Computed values

compound & case & theory & remark & log10 of the uptake rate ratio of W(110) to Si$_{3}$N$_{4}$ at 150 °C \\
\hline
pristine W(110) compared with an amorphous Si$_{3}$N$_{4}$ surface carrying 4.3 NH$_{2}$ and 4.3 NH groups per nm² & initial uptake of Mo(CO)6 after the inhibitor 1,2,4-triazole (100 Pa; a full layer wherever it stays), under 10 Pa of precursor & transition-state theory on r2SCAN+rVV10 (no better than guessing on published processes) & this method missed its lab check on sticking probabilities; first steps on ideal surfaces, not a film's selectivity; one patch of a glass that a learned potential made; the slab has a lower form; this approach missed its lab check on selectivity; uptake on W(110) may be too high & 11.8 \\